First-principles data

When Li$_4$MnCr$_3$O$_8$ (space group C2/m, monoclinic) is calculated with r2SCAN+U, the energy offset ΔE to the next same-spin valence band is 0.42 eV. We ran r2SCAN on Sc$_2$RuCu$_2$ (space group I4/mmm, tetragonal) and found that its bulk modulus B$_0$ is 126 GPa. We ran r2SCAN+U on CrIrSbO$_6$ (space group P4$_2$nm, tetragonal) and found that its band gap pressure coefficient is -0.1 meV/GPa, its calculated dE_g/d ln V is 0.02 eV, its calculated change in the smallest direct energy gap per unit volumetric strain is 0.31 eV, its normalized volume derivative of the magnetic moment, (V/M)(dM/dV) is 0.43 and its bulk modulus −V(∂P/∂V) is 238 GPa. We ran r2SCAN+rVV10 on LiSO$_3$Br (space group C2/m, monoclinic) and found that its electron effective mass is 1.20 mₑ. When InCrSbO$_6$ (space group P4$_2$nm, tetragonal) is calculated with r2SCAN+U, the principal component of the electric field gradient at the indium site is 6.78 ×10²¹ V/m², the EFG asymmetry parameter η at the In site is 0.49, the In quadrupolar coupling constant C$_Q$ (absolute value) is 127 MHz, the In NQR frequency ν$_{NQR}$ (highest line) is 20.7 MHz, the principal component of the electric field gradient at the chromium site is -9.28 ×10²¹ V/m² and the EFG asymmetry parameter η at the Cr site is 0.31. When PbTiF$_5$ (space group C2/c, monoclinic) is calculated with r2SCAN+U, the average partial charge on lead by Bader partitioning is 1.66 e, the average partial charge on titanium by Bader partitioning is 2.22 e and the average partial charge on fluorine by Bader partitioning is -0.78 e. When YCu4Si3 (space group P4/mmm) is calculated with r2SCAN, the N_4d(E$_F$) of Y in states/(eV·Y atom) is 0.50, the N_3d(E$_F$) of Cu in states/(eV·Cu atom) is 0.12 and the N_3p(E$_F$) of Si in states/(eV·Si atom) is 0.34. We ran r2SCAN on Mn$_4$GeSiC$_2$ (space group P$\bar{6}$m2, hexagonal) and found that its small-sphere absorption in water over the 400–700 nm range is 10 μm²/μm³ and its small-sphere absorption in water over the 700–1350 nm range is 2.6 μm²/μm³. We ran r2SCAN on NbAuAl (space group I4mm, tetragonal) and found that its DOS(E$_F$) is 0.60 per eV per atom. We ran r2SCAN on Y$_2$Ni$_2$GaAl (space group Pm, monoclinic) and found that its Y 4d electron count per atom (filled states) is 2.2, its normalized first moment of the occupied Y 4d projected density of states about E$_F$ is -2.24 eV, its Ni 3d electron count per atom (filled states) is 8.9, its normalized first moment of the occupied Ni 3d projected density of states about E$_F$ is -1.89 eV, its Ga 4s electron count per atom (filled states) is 1.2 and its normalized first moment of the occupied Ga 4s projected density of states about E$_F$ is -6.57 eV. We ran r2SCAN with spin–orbit coupling on Na$_3$LaS$_3$ (space group R$\bar{3}$, rhombohedral) and found that its E$_g$ (r2SCAN+SOC) is 3.61 eV. When CsRbMnF$_6$ (space group F$\bar{4}$3m, cubic) is calculated with r2SCAN+U, the Θ$_{CW}$ is -0.81 K.